First-principles data

## reaction ZrBr4* + AlH3* → AlH3Br* + ZrBr3* on D0₂₃-structured ZrAl3(110) with Al termination
harmonic transition-state theory on optB88-vdW//rev-vdW-DF2 results
remark: the same calculation in rev-vdW-DF2 missed its lab check on barriers; the barrier may be too low, as DFT didn't follow the whole path; a much lower path may exist
log10 of the forward rate constant in s⁻¹ (200 °C, per site at unit coverages): -3.0
log10 of the forward rate constant in s⁻¹ (300 °C, per site at unit coverages): -0.2
log10 of the forward rate constant in s⁻¹ (400 °C, per site at unit coverages): 1.7
log10 of the backward rate constant in s⁻¹ (300 °C, per site at unit coverages): 5.4

## amorphous mixed oxide of indium, gallium and zinc in the atomic proportions 4:1:1, O atom (of a hydroxyl; neighbours Ga at 2.12 Å (which has 5 O), In at 2.19 Å (6 O), In at 2.29 Å (6 O); H at 0.986 Å; 0.99 Å from the defect) at interstitial H (charge +1; as a hydroxyl; nearest metals Ga at 2.7 Å, Ga at 2.7 Å, In at 2.8 Å, In at 2.8 Å and In at 3.0 Å)
r2SCAN with half a core hole results
remark: such values missed their lab check; a learned potential made the glass
shift of the onset of the O K-edge absorption (relative to the same atom without the defect): 1.52 eV
shift of the centroid of the O K-edge absorption (relative to the same atom without the defect): 1.57 eV